First-principles data

formula  symmetry  case  theory  remark  largest spin moment on one atom [μB]
O2Si  P1  niobium at the silicon position (site 2 of 4), 25% Nb  HSE06 hybrid DFT  doubtful: differences from other cells or methods may come from unequal k-meshes, smearings or other settings  0.443